First-principles data

- freestanding ZrO2 membrane with (010) faces and 6 cation layers, derived from the antipolar orthorhombic Pbca polymorph, orientation referred to a 10.1 Å × 5.3 Å × 5.1 Å cell, in-plane strain εxx = εyy = +1.5%, uncovered faces: one-shot HSE06 on r2SCAN+rVV10 orbitals and geometries (remark: not checked against measurements; the k-mesh can miss a band edge) ionisation energy (mean of both faces) 8.88 eV, electron affinity (mean of both faces) 4.02 eV, computed band gap (counting any surface states) 4.86 eV
- unsupported 6-cation-layer (100) slab cleaved from ferroelectric o-HfO2 (Pca21), ε_biaxial = -1.5%, bare slab, polar axis ∥ [001]: one-shot HSE06 on r2SCAN+rVV10 orbitals and geometries (remark: not checked against measurements; the k-mesh can miss a band edge) ionisation energy (mean of both faces) 8.60 eV, electron affinity (mean of both faces) 2.98 eV, computed band gap (counting any surface states) 5.62 eV